Q: What does r2SCAN+rVV10 on rescaled rev-vdW-DF2 geometries give for N incorporated interstitially just under the mixed Si–Ti termination of Ti5Si3(0001) (most favorable subsurface site in the top 2.15 Å for the most weakly adsorbed atom at a coverage of 10.4 N atoms per nm² (5 per supercell), the rest left on the surface) (remark: the same calculation in rev-vdW-DF2 missed its lab check on pure metals; the slab may have a lower magnetic state; metastable, as a structure with one of the layer's atoms under the surface lies lower; reference state: metastable, as a structure with one of the layer's atoms under the surface lies lower)?
A: The energy relative to the adsorbed state N* is -3.37 eV.

Task: estimate the rev-vdW-DF2 result for N incorporated interstitially just under the mixed Al–Ni termination of NiAl(110) (weakest-bound of 4 N_ads per cell (5.7 nm⁻²) taken to its lowest-energy site with depth between 2.15 and 4.3 Å, the rest remaining N_ads) (remark: this method missed its lab check on pure metals).
Answer: energy relative to the adsorbed state N* 0.36 eV